Computed values

Task: estimate the rev-vdW-DF2 result for the band of the Hf-O stretch of O bonded to Hf and three Zr (mixed with the Zr-O stretch of O bonded to Hf and three Zr; Zr-O stretch of O bonded to Hf and Zr; one mode per cell) at the reacting site before the step O-H* + O-HfCl3* → (O)2HfCl2* + HCl (earlier: HfCl4 binds at O-H and loses Cl as HCl) on hydroxylated monoclinic ZrO2(-111), with 4.5 bridging OH per nm² (1.3 nm² cell) (remark: not checked against measurements; less sure, as it couples to atoms that were held).
Answer: integrated IR absorption intensity per cell, polarised along the surface normal 56 km/mol

Q: What does r²SCAN on r²SCAN+rVV10 geometries give for a surface O atom (bonded to H and 2 Al; donating an H bond to O; 2.5 Å below the adsorbate-free surface's top heavy atom) beside intact adsorbed Hf(OEt)4 on amorphous Al2O3 with 7.2 OH per nm² (coverage 0.45 per nm²) (remark: one small patch, and a learned potential made the glass; the surface is metastable, as it has a lower form; a bond of the surface opens)?
A: The ground-state QTAIM charge of O is -1.55 e and the Bader charge of O with the core hole (hole charge included) is -0.90 e.

Q: What does r²SCAN ΔSCF on r²SCAN+rVV10 geometries give for a Cl atom (bonded to P) of intact adsorbed PCl3 on clean NiSi(010) surface (indexed in Pnma with b as the shortest axis) (at a coverage of 0.89/nm²) (remark: not checked against measurements; the thin slab distorts; the surface is metastable, as it has a lower form; at best metastable, as a reacted form is lower)?
A: The Cl 2p3/2 BE shift (after adding the work function of the surface without adsorbates, reference: Cl attached to P in PCl3 vapor) is -3.01 eV, the Cl 2p3/2 BE shift, initial-state part (adsorbate-free surface WF added, reference: Cl bonded to P in gas-phase PCl3) is -0.42 eV and the electronic relaxation part of the work-function-corrected chlorine 2p3/2 XPS shift vs. Cl attached to P in PCl3 vapour (Φ of the adsorbate-free surface added) is -2.59 eV.

Q: What does DD-PBE0 give for Cl on O's site in amorphous In-Ga-Zn oxide (In:Ga:Zn = 3:1:1) (Fermi level at the conduction band minimum, against ½Cl2 and ½O2) (remark: a learned potential made the glass; not checked against measurements; some sites trap no further electrons)?
A: The σ of the defect formation energy E^f over all sampled sites for q = +1 is 0.72 eV.

Task: estimate the optB86b-vdW on r²SCAN geometries result for interstitial Sn in Ti2AlN in P63/mmc (remark: not checked against measurements; it pushes an atom of Al off its site).
Answer: solution energy of Sn relative to bulk Sn 2.17 eV

Task: estimate the r2SCAN result for Pt on the Ga site (Pt_{Ga}) in β-gallia (charge +1, on the Ga site with 6 O at 1.94 to 2.07 Å, atom: Ga with 6 O at 1.91 to 2.13 Å, 3.1 Å from the defect).
Answer: Ga Bader charge q (ground state) 1.99 e and Ga Bader charge variation ΔQ with respect to the perfect lattice -0.01 e

Task: estimate the G0W0@ωB97X-D3(BJ)//ωB97X-D3(BJ) result for gaseous TaCl5(NHMe2) (name: pentachloro(dimethylamine)tantalum) (remark: not checked against measurements).
Answer: BE of occupied level 19 (levels counted from the highest, degeneracies grouped) 25.2 eV and BE of occupied level 20 (levels counted from the highest, degeneracies grouped) 29.9 eV

Q: What does RPBE//rev-vdW-DF2 give for the reaction HCOOH* → HCOO* + H* on Rh(100)?
A: The intrinsic activation energy of the surface step, from the adsorbed reactant is 0.46 eV and the apparent activation barrier, referenced to the gas-phase reactant is 0.30 eV.

Task: estimate the r2SCAN result for an O atom (neighbours Ga at 1.82 Å (which has 5 O), Ga at 1.86 Å (5 O), In at 2.07 Å (5 O); 3.01 Å from the defect) at an O vacancy (charge 0; the missing O was bonded to 1 In and 2 Ga; nearest metals Ga at 1.6 Å, Ga at 1.6 Å, In at 2.3 Å, Ga at 3.5 Å and Ga at 3.8 Å) in amorphous mixed oxide of indium, gallium and zinc in the atomic proportions 2:3:1 (remark: not checked against measurements; a learned potential made the glass; with the core hole its sign may differ).
Answer: initial-state oxygen 1s core-electron binding energy minus its mean value in the film without defects -0.46 eV and defect-induced initial-state shift in the O 1s binding energy of the same atom 0.32 eV

Task: estimate the HSE06 on r²SCAN geometries result for cubic SrTiO3 (Pm-3m) with Sn on 6.25% of the Ti sites (1.0×10²¹ cm⁻³) (periodic array of neutral dopants, at the undoped r2SCAN lattice, no spin-orbit coupling) (remark: not checked against measurements; forms that distort the whole host were lower).
Answer: ΔE_VBM (doped minus undoped, host cores aligned) -0.028 eV, retained spectral weight at the valence band maximum (VBM) 100 %, Sn character of the VBM 0.0 %, CBM energy of the doped crystal relative to the pristine CBM, after alignment at the host cores 0.065 eV, fraction of spectral weight preserved at the conduction band edge 76 % and projection of the CBM state onto Sn 0.1 %

Q: What does HSE06 on r²SCAN geometries give for an H atom (of a hydroxyl; nearest O at 0.973 and 2.35 Å; its O has Ga at 1.94 Å (which has 5 O), Ga at 2.03 Å (6 O), Zn at 2.10 Å (4 O)) at interstitial H (charge +1; as a hydroxyl; nearest metals Ga at 2.5 Å, Zn at 2.6 Å, Zn at 2.7 Å, Ga at 2.8 Å and Zn at 3.0 Å) in amorphous oxide of Ga and Zn in the atomic ratio 1:2 (remark: such values missed their lab check, which had only other elements; a learned potential made the glass; includes a lasting rearrangement of the glass)?
A: The ²H quadrupole coupling C_Q (eQV_zz/h) is 0.275 MHz and the ηQ is 0.05.

Task: estimate the r²SCAN-D4//ωB97X-D3(BJ) result for the encounter complex for gas-phase conversion of Ti(CH3)Cl3 and AlI3 into TiCl3I and Al(CH3)I2 by ligand exchange (multiplicity = 1) (remark: not checked against measurements).
Answer: H(298 K) − ΣH(free reactants, 298 K) -49.5 kJ mol⁻¹